Calculated properties

rev-vdW-DF2 predicts that an ordered monolayer of the silanetriol C6H8O3Si (O-H* + R-Si(OH)3 → O-Si(OH)2R* + H2O, R = phenyl) on hydroxyl-terminated α-Al2O3(1-102) (4.1 terminal + 4.1 bridging OH per nm²) (grafting density 4.11 molecules/nm², 2 per simulation cell) (remark: this kind of calculation missed its lab check; the silanes aren't cross-linked; protons moved, so the layer isn't quite the equation's product) has a d_SAM (top uncoated-surface atom to top adsorbate atom, excl. H) of 5.0 angstrom.

LAK on r2SCAN geometries gives an O atom (bonded to 1 Ga and 3 Zn; 2.92 Å from the defect) at an O vacancy (charge +2; the missing O was bonded to 1 Ga and 3 Zn; nearest metals Zn at 1.8 Å, Zn at 2.1 Å, Zn at 2.3 Å, Ga at 2.5 Å and Zn at 3.2 Å) in gallium zinc oxide (amorphous, 1 Ga per 5 Zn) (remark: such values missed their lab check; a learned potential made the glass) a ¹⁷O quadrupolar coupling constant C_Q of -3.21 MHz.

r2SCAN on HSE06 geometries gives a Mg atom occupying a Zr lattice site next to a C atom occupying an O lattice site (Mg_Zr–C_O) in monoclinic ZrO2 (charge +1, spin 1/2, on the O site with 3 Zr at a mean 2.09 Å, about C1 symmetry, nucleus: C with 2 O at 1.36 to 1.40 Å, 1 Mg at 2.10 Å and 1 Zr at 2.36 Å, part of the defect and with the most spin) (remark: this charge is never the stable one; in a test radical the isotropic part was over 25% off the all-electron value) a carbon-13 contact hyperfine coupling of 123 MHz and a dipolar ¹³C hyperfine coupling constant T (A∥ = a_iso + 2T) of 64.8 MHz.

r2SCAN on HSE06 geometries predicts that a Mg atom occupying an Al lattice site next to a Be atom occupying an Al lattice site (Mg_Al–Be_Al) in AlN (aluminum nitride) (charge 0, spin 1, about C1 symmetry, nucleus: N with 1 Be at 1.70 Å, 2 Al at 1.92 to 1.95 Å and 1 Mg at 2.21 Å, 3.22 Å from the atom with the most spin) (remark: in a test radical the isotropic part was over 25% off the all-electron value) has a ¹⁴N isotropic hyperfine coupling constant of 19.8 MHz and an axial part b of the ¹⁴N hyperfine interaction (A∥ = a_iso + 2b) of 15.4 MHz.

optB88-vdW//rev-vdW-DF2 gives the reaction Ni(dmap)* → Ni(CH3N(CH3)CH2C(CH3)O)* + H* on Al-terminated NiAl(100) (dmap: 1-dimethylamino-2-propoxide) (remark: the same calculation in rev-vdW-DF2 missed its lab check; the barrier may be too low, as DFT didn't follow the whole path) an activation barrier relative to the adsorbed reactant of 1.43 eV.

HSE06//r2SCAN+rVV10 gives the reaction 1/2 I2(g) → I(surface) on initially bare Si(111), with adatoms and rest atoms (2×2), after adsorbing 5.2 I per nm² (1.53 nm² cell) (remark: r2SCAN+rVV10 missed its lab check on metals; a rebuilt layer, which a real surface needn't reach) an integral reaction energy at this coverage, averaged from zero coverage of -1.76 eV and an average reaction energy from 3.9 per nm² to this coverage of -1.34 eV.

HSE06-D3(BJ)//r2SCAN+rVV10 gives the etch step (*Ge)2GeBr2 + Cl(g) → (*Ge)GeBr2Cl + *Ge• (Cl• breaking the Ge-Ge back bond; once the site has reacted with 1 Br2) on Ge(111) capped by a monolayer of Br, one on each topmost Ge (1.25 nm² supercell) (remark: not checked against measurements; an adsorbed atom starts beneath the surface; includes the strain of a crowded layer; its electronic state is in doubt; other bonds change too; without the halogen atom's spin-orbit coupling) a reaction energy from the separated reactants to the product of -4.45 eV.

LAK ΔSCF on r2SCAN geometries gives a random atom in a-InGaZnO (In:Ga:Zn = 10:1:1) (defectless) (remark: not checked against measurements; a learned potential made the glass) a mean O 1s binding energy of 56 sites minus that of all O atoms in the defect-free film of 0.03 eV, a lowest of 56 site-resolved oxygen 1s binding-energy shifts, with the oxygen mean in the defect-free film taken as zero of -0.85 eV, an O 1s BE shift vs. the defect-free film's O mean (highest of 56 sites) of 1.25 eV, a 1σ scatter in ΔEB(O 1s) over 56 sites of 0.38 eV, a ΔBE(O 1s) vs. the defect-free film's O mean, avg. of the 5 sites bonded to 2 In + 1 Ga of 0.25 eV and a ΔBE(O 1s) vs. the defect-free film's O mean, avg. of the 3 sites bonded to 2 In + 1 Zn of -0.28 eV.